Simulation summary

| compound | space group | functional | result |
|---|---|---|---|
| K₂CuAgHf₂Te₆ | Amm2, No. 38 | GAM | reflectance at 589 nm 43.04 %; refractive index at 589 nm 3.175; extinction coefficient at 589 nm 2.206; refractive index at 193 nm 1.541; extinction coefficient at 193 nm 2.114 |
| AuAlSnSe₄ | P1, No. 1 | r2SCAN | reflectance at 589 nm 29.16 %; refractive index at 589 nm 2.947; extinction coefficient at 589 nm 1.030; refractive index at 193 nm 1.919; extinction coefficient at 193 nm 1.911 |
| CuHfN₂ | I4₁/amd, No. 141 | r2SCAN | reflectance at 589 nm 23.14 %; refractive index at 589 nm 1.522; extinction coefficient at 589 nm 1.249; refractive index at 193 nm 2.151; extinction coefficient at 193 nm 1.437 |
| WC | P4/nmm, No. 129 | PBEsol | reflectance at 589 nm 64.30 %; refractive index at 589 nm 2.260; refractive index at 193 nm 2.452 |